DFT results

| Compound | Case | Functional | Remark | Shortest Ru–H bond length [Å] | Distance from Ru to its farthest bonded H neighbor [Å] | Shortest Ru-Ru bond distance [Å] | Longest Ru-Ru bond distance [Å] | Distance from surface Ru to the bonded C atom of the adsorbate [Å] |
|---|---|---|---|---|---|---|---|---|
| Ru(0001), with a full layer of H in fcc hollows | surface Ru atom (bonded to 3 H and 9 Ru, and to C of the adsorbate; 0.2 Å above the adsorbate-free surface's top heavy atom) beside intact adsorbed CH3, coverage 0.99 per nm² | r2SCAN+rVV10 | at best metastable, as a reacted form is lower | 1.80 | 1.81 | 2.73 | 2.79 | 2.21 |